Simulation summary

Crystal & Space group & Method & Hole self-trapping energy [eV] & Depth of the self-trapped hole's level [eV] \\
\hline
KYO$_2$ & #166 & DFT-r2SCAN & 0.51 & 1.48 \\